Computed values

In experiments on TiP (hexagonal, P63/mmc), the formation enthalpy is -283 kJ/mol (298 K).
Q: What does PET-MAD-S 1.6 (machine-learned potential) give for TiP (Fm-3m)?
A: The formation energy from the elements is -1.2 eV atom⁻¹.

Q: What does PBE give for YIn₃N₄ (Cmmm)?
A: The formation energy from the elements is -0.2 eV atom⁻¹.

Q: What does LDA give for WMoN2I2 (P-6m2) (remark: doubtful: it includes the strain energy of another functional's geometry)?
A: The formation energy from the elements is 0.2 eV atom⁻¹.

Task: estimate the PBEsol result for Pb₂SnNb₃O₉ (P-3m1).
Answer: formation energy from the elements -2.0 eV atom⁻¹

Q: What does PBE give for SbSi₂TaO₈ (I-4m2)?
A: The formation energy from the elements is -2.3 eV atom⁻¹.

Q: What does MACE-MPA-0 (machine-learned potential) give for ZrOSe (F-43m)?
A: The formation energy from the elements is -1.5 eV atom⁻¹.

Experimentally, HfSiO4 (hafnon (zircon structure), I41/amd) has a formation enthalpy of -3.5422 eV/atom (298 K, drop solution calorimetry).
Q: What does PBE give for HfSiO₄ (Fmmm) (remark: doubtful: it includes the strain energy of another functional's geometry)?
A: The formation energy from the elements is -3.0 eV atom⁻¹.

Task: estimate the PET-OMat-S (machine-learned potential) result for ordered Mg₀.₂Hg₀.₈S (I-4m2).
Answer: formation energy from the elements -0.4 eV atom⁻¹

Q: What does vdW-DF-cx give for BiIn₂GaO₆ (R3) (remark: doubtful: it includes the strain energy of another functional's geometry)?
A: The formation energy from the elements is -1.7 eV atom⁻¹.

Q: What does PET-MAD-S 1.6 (machine-learned potential) give for SrMgBr₄ (R-3m)?
A: The formation energy from the elements is -2.0 eV atom⁻¹.

Q: What does rSCAN give for ScGaSb₂ (P3m1) (remark: doubtful: it includes the strain energy of another functional's geometry)?
A: The formation energy from the elements is -0.4 eV atom⁻¹.

Task: estimate the LDA result for cubic Rb₂KInF₆ (remark: doubtful: it includes the strain energy of another functional's geometry).
Answer: formation energy from the elements -3.1 eV atom⁻¹

Task: estimate the PET-MAD-S 1.6 (machine-learned potential) result for ordered PtS₀.₇₅Se₁.₂₅ (P3m1) (remark: doubtful: it includes the strain energy of another functional's geometry).
Answer: formation energy from the elements -0.4 eV atom⁻¹

Task: estimate the r²SCAN result for CaTiO₂S (P3m1) (remark: doubtful: it includes the strain energy of another functional's geometry).
Answer: formation energy from the elements -2.8 eV atom⁻¹

Q: What does LDA give for NaAgH2O2 (Pma2) (remark: doubtful: it includes the strain energy of another functional's geometry)?
A: The formation energy from the elements is -1.1 eV atom⁻¹.

Q: What does PET-OMat-S (machine-learned potential) give for ordered GaP₀.₇₅As₀.₂₅ (Cm)?
A: The formation energy from the elements is -0.4 eV atom⁻¹.